{"formula": "reaction RuCp2(g) + 25 O3(g) → Ru(s) + 10 CO2(g) + 25 O2(g) + 5 H2O(g)", "xc": "ωB97M(2) with measured sublimation enthalpies", "remark": "the same calculation in ωB97M-V missed its lab check", "reaction enthalpy at 298 K [eV]": -100.66}
{"formula": "reaction Mo(CH2CHCH2)Cp(CO)2(g) + 9 H2O2(g) → Mo(s) + 10 CO2(g) + 14 H2(g)", "xc": "ωB97M-V with measured sublimation enthalpies", "remark": "this method missed its lab check", "reaction enthalpy at 298 K [eV]": -26.36}